Computed values

1. tetragonal Mn$_{3}$Ni$_{2}$Zn (No. 123): DFT (r2SCAN) max. atomic moment 3.78 Bohr magnetons, J$_{s}$ 1.99 T, modulus of the electron spin polarization P(E$_{F}$) 15 %, E(lowest non-FM order) − E(FM) 83 meV per magnetic atom
2. TiSeS2 (P21/m), carriers: electrons: HSE06 with spin-orbit coupling where it matters, at 300 K m*$_{DOS}$,e (HSE06) 1.32 m_e
3. NbSe2 (R-3m), (0001) surface: r2SCAN+D4 surface energy γ 0.1 J/m^2
4. trigonal MgIn$_{2}$As$_{2}$Se$_{2}$S$_{2}$ (No. 164): r2SCAN+rVV10 density 4.63 g/cm³, E$_{hull}$ (compound itself excluded from the hull) 47 meV per atom, cohesive energy 3.48 eV atom⁻¹, Fermi-level density of states 0.01 per eV per atom
5. BaMgPdPtO6 (P-31m), temperature: 300: hybrid DFT (HSE06) lattice thermal conductivity along the most conductive direction at 300 K from the Boltzmann transport equation with HSE06 15.67 W/mK, orientation-averaged phonon thermal conductivity at 300 K excluding phonon-isotope scattering (BTE with the HSE06 hybrid functional) 11.77 W/mK, four-phonon scattering fraction for heat-carrying phonons at 300 K (BTE, HSE06) 4.0 %, phonon mean free path at 50% cumulative lattice thermal conductivity at 300 K (BTE, HSE06) 26.9 nm, a-axis lattice thermal conductivity at 300 K (BTE, HSE06) 15.67 W/mK, lattice thermal conductivity along the b axis at 300 K from the Boltzmann transport equation with HSE06 15.67 W/mK
6. monoclinic Be$_{6}$Al$_{6}$C$_{3}$Se$_{5}$S$_{4}$ (No. 3): DFT (r2SCAN) cutoff MFP giving half of the total lattice thermal conductivity at 300 K by the BTE with the r2SCAN meta-GGA 142.9 nm, isotropic average of the lattice thermal conductivity tensor at 300 K without isotopic disorder (phonon Boltzmann equation, r2SCAN meta-GGA) 28.86 W/mK, relative weight of four-phonon processes in the scattering of heat-conducting phonons at 300 K (r2SCAN Boltzmann transport) 3.7 %, relative increase in r²SCAN κ$_{lat}$ at T = 300 K on removing phonon-isotope scattering 18.9 %
7. tetragonal Nb$_{2}$MoAl (No. 131), spin-orbit: if heavy: DFT (r2SCAN) logarithmic moment ω$_{log}$ of the Eliashberg spectral function at the r2SCAN level, after any spin-orbit correction 13.4 meV, London magnetic penetration depth of the defect-free crystal (r2SCAN plus any SOC correction) 91 nm, r2SCAN superconducting coherence length in the clean limit, including any spin-orbit correction 8 nm, relative spread of the superconducting gap over the Fermi surface (r2SCAN, with any SOC correction) 66 %, λ⟨ω²⟩ (r2SCAN, with any SOC correction) 423 meV², superconducting thermodynamic critical field B$_{c}$ at T = 0 K 304 mT
8. monoclinic Tl$_{2}$GeTe$_{3}$ (No. 14), temperature: 600, bands: hse06, carriers: holes, doping: 19: r2SCAN's bands fitted to HSE06's (with spin-orbit coupling) input bandgap (HSE06+SOC) 0.54 eV
9. rhombohedral AgCu$_{3}$O$_{2}$ (No. 166), temperature: 600, bands: hse06, doping: 21: Boltzmann transport at a constant relaxation time (r2SCAN's bands fitted to HSE06's, with spin-orbit coupling) thermoelectric power for 10²¹ electrons/cm³ at 600 K assuming a constant relaxation time -63 uV/K, conductivity effective mass m*$_{c}$ at 600 K for an electron concentration of 10²¹ cm⁻³ 1.04 m_e, N$_{v}$*K* (n-type, n = 10²¹ cm⁻³, T = 600 K) 1.1, (S²σ)_max for electron doping (CRTA, τ = 10 fs, T = 600 K) 16.1 μW/(cm K²), peak thermoelectric power factor (PF) for electrons along the most favorable axis at 600 K with a constant relaxation time of 10 fs 20.5 μW/(cm K²), n-type PF_best/PF_worst at 600 K and the optimal doping for the best axis 1.5
10. monoclinic ordered Ga$_{0.25}$Al$_{0.75}$N (No. 6): DFT (r2SCAN) enthalpy of formation -1.4 eV atom⁻¹
11. tetragonal CuAg$_{2}$Ge$_{2}$Si$_{3}$P$_{6}$(110) surface (No. 121): DFT (r2SCAN) work function φ 5.2 eV
12. orthorhombic CaC$_{2}$ (No. 63): DFT (r2SCAN) total magnetic moment per atom 0.0 Bohr magnetons per atom
13. hexagonal terbium rhodium boride (TbRh3B2) (P6/mmm): r2SCAN+rVV10 signed spin polarisation of the current (majority +, minority −) 0.00 %, root mean square Fermi velocity 5.95 10⁵ m/s, minimum plasma frequency over all directions 3.00 eV, ρλ 12.3 10⁻¹⁶ Ω m², best-axis resistivity scaling figure of merit ρ$_{0}$ × λ 5.7 10⁻¹⁶ Ω m², ρ × λ (worst-case axis) 28.8 10⁻¹⁶ Ω m²
14. Pd2CuZn2Ga (Pmc21): r2SCAN, for the best-conducting or the mean polarisation (remark: above a zero of ε1 at 3.74 eV that is too damped to count) lowest plasmon energy ħω_p (highest-conductivity or averaged polarization) 13.87 eV
15. Si(SeO3)2 (P21/c): DFT (r2SCAN) total magnetic moment per atom 0.0 Bohr magnetons per atom
16. Ta3W2 (I4/mmm): r2SCAN+rVV10 density 17.89 g/cm³, E$_{hull}$ (compound itself excluded from the hull) 4 meV per atom, cohesive energy 8.45 eV atom⁻¹, Fermi-level density of states 0.85 per eV per atom